When tetrakis(ethylmethylamido)hafnium adsorbed on a full inhibitor layer of trimethoxy(propyl)silane (bound by Si(nPr)(OMe)3 + H* → SiC5H13O2* + CH4O; 2.8 per nm²), less one molecule per cell, on a-SiO2 with a surface OH coverage of 4.1 per nm² (simulation cell cross-section 1.45 nm²) is calculated with transition-state theory on rev-vdW-DF2//r²SCAN+rVV10 (remark: not checked against measurements; crowded by its periodic images; one patch of a glass that a learned potential made; the slab has a lower form; with estimated vibrations), the Arrhenius activation energy Ea,des for desorption of the intact molecule, T = 250 °C is 0.90 eV, the base-10 logarithm of the rate constant for desorption of the intact molecule in s⁻¹ at 150 °C is 9.7 and the base-10 logarithm of the rate constant for desorption of the intact molecule in s⁻¹ at 250 °C is 11.8. When tungsten on the indium site in rhombohedral ZnInGaO4 (space group R3m) (ordered structure, charge state +3, phonon-carrier scattering neglected, defect concentration 1×10²⁰ cm⁻³, directionally averaged) is calculated with PBEsol (partly with r²SCAN force constants) + T-matrix and Boltzmann transport (remark: the same calculation in r2SCAN missed its lab check on dopants that give free carriers; the defect's scattering is probably a little low; the change in the bonds probably reaches beyond the atoms calculated; the real, disordered material conducts heat much less well), the 200 K lattice thermal conductivity is 22.3 W/(m·K), the 400 K lattice thermal conductivity is 11.4 W/(m·K) and the 600 K lattice thermal conductivity is 7.79 W/(m·K). We ran DD-RSH-CAM on Na on Mg's site in MgO (space group Fm-3m) (remark: a lower state may be missing; the host's gap may be too wide; this method missed its lab check) and found that its (0/-) level relative to the valence band maximum is 1.77 eV and its (0/-) level's depth below the conduction band minimum is 6.76 eV. When gas-phase fragmentation of the MoF5(NCO)⁻ anion to F⁻ and neutral MoF4(NCO) is calculated with ωB97M-V//ωB97X-D3(BJ) (remark: not checked against measurements; a structure keeps a stray imaginary mode), the E_diss at 0 K is 4.48 eV. We ran r²SCAN + SOC on Ti2GeC MAX phase (r²SCAN geometry) and found that its areal ballistic conductance for transport normal to the (0001) plane is 0.458 ×10¹⁵ S/m², its areal ballistic conductance for transport normal to the (10-10) plane is 0.609 ×10¹⁵ S/m², its areal ballistic conductance for transport normal to the (11-20) plane is 0.613 ×10¹⁵ S/m² and its areal ballistic conductance for transport normal to the (10-11) plane is 0.616 ×10¹⁵ S/m². When the gas-phase ion-pair formation e⁻ + InCl3(NMe3) → InCl3⁻ + NMe3⁺ + e⁻ is calculated with B2GP-PLYP-D3(BJ)//ωB97X-D3(BJ) (remark: not checked against measurements), the thermodynamic threshold (T = 0 K) is 6.95 eV. We ran DFT-r2SCAN on InGaZnO4 (R3m) with Zr on 11.1% of the Zn sites (1.4×10²¹ cm⁻³) (crystal with Ga and Zn in separate layers, periodic array of neutral dopants, at the undoped r2SCAN lattice, no spin-orbit coupling) (remark: the same calculation in HSE06 missed its lab check) and found that its electron optical mass parallel to c for the rigid-band host at equal carrier concentration is 1.01 mₑ and its optical effective mass normal to c of the undoped host at the same electron density in the rigid-band approximation is 0.540 mₑ. When an oxygen antisite on the nitrogen site in orthorhombic Si2N2O (space group Cmc21) (charge -2, spin 1/2, about C1 symmetry, nucleus: Si with 1 O at 1.71 Å and 2 N at 1.78 to 1.82 Å, 2.58 Å from the atom with the most spin) is calculated with DD-PBE0 on HSE06 geometries (remark: this charge is never the stable one), the site spin magnetisation (Voronoi-cell integration) is 0.178 electrons.